With DFT-PBEsol, we obtain for LiTaRuSi (F-43m) a volume of 13.4 Å³/atom.

With HSEsol, we obtain for a bismuth-for-tantalum substitution (Bi(Ta)) in L12 TaCo3 (Pm-3m, No. 221) (1/8 substitution) a density of states within about 0.4 eV of the Fermi level of 0.339 states/eV per atom.

With DFT-PBEsol, we obtain for orthorhombic Fe12B5Si (Immm, No. 71) a density of states within about 0.4 eV of the Fermi level of 1.071 states/eV per atom, a spin polarisation near the Fermi level of -1.59 % and a largest spin moment on one atom of 0.800 μB.

Calculations on tetragonal LiLa2AgO2Se2 (P-4m2, No. 115) with PBEsol+D3 yield a computed band gap of 2.01 eV.

Calculations on Hf substituting for Nb (14-fold site) in Ta2Nb2W7Mo (P3m1) (1 in 6) with r²SCAN+SOC yield a density of states within about 0.4 eV of the Fermi level of 0.499 states/eV per atom.

Calculations on a (110) slab of tetragonal Zr5MoRh4 (P4/mmm, No. 123) (7.0 Å slab) with DFT-PBEsol yield a work function of 4.09 eV.

With DFT-PBEsol, we obtain for a neutral vacancy on the tantalum sublattice (V(Ta)) (site 7 of 7) in trigonal ordered Ta1.75Nb0.25C (P3m1, No. 156) (48-atom supercell, elemental reference states) a defect formation energy of 5.41 eV.

Calculations on monoclinic ordered Sn0.0625Ge0.9375 (Cm, No. 8) with r²SCAN0 yield a computed widest gap near the Fermi level of 0.864 eV and a computed gap between filled and empty levels of 0.864 eV.

With DFT-r2SCAN, we obtain for a (11-20) slab of trigonal VCo2NiSi5 (P3m1, No. 156) (3.8 Å slab) a mean distance to the nearest neighbour of 2.264 Å, a distance between the film's outermost nuclei of 2.067 Å and a shortest distance between two atoms of 2.178 Å.

With PET-MAD-S 1.6 (machine-learned potential), we obtain for a (110) slab of tetragonal NaTaN2 (I-42d, No. 122) (11.3 Å slab) a surface energy of 1.94 J/m2.

Calculations on a phosphorus-for-nitrogen substitution (P(N)) (3-fold site) in rhombohedral zirconium(IV) nitride (R-3m, No. 166) (1/28 substitution) with r²SCAN+D3(BJ)-ATM yield a substitution energy of 1.97 eV.

Calculations on a (010) thin film of SrSn2Se3 (thickness t ≈ 11 Å (ordered-cell indices), S substitution at the outermost Se sites) with DFT-r2SCAN (remark: doubtful: this method may have relaxed the cell to another structure than the given one) yield an ionization energy of 4.75 eV.

With DFT-r2SCAN, we obtain for monoclinic ordered In0.625Ga0.375P0.5As0.5 (Cm, No. 8) a volume of 24.9 Å³/atom.

With BEEF-vdW, we obtain for Co5Cu2 (Immm) a net moment of 1.16 μB/atom.

With MGGAC, we obtain for orthorhombic ZrTa2C (Cmmm, No. 65) a density of states within about 0.2 eV of the Fermi level of 0.521 states/eV per atom and a mean Fermi velocity of 4.241 10⁵ m/s.

Calculations on the (100) surface of Ta6WMo (I4/mmm) (4.6 Å film) with DFT-HSE06 yield a computed band gap of 0.00 eV.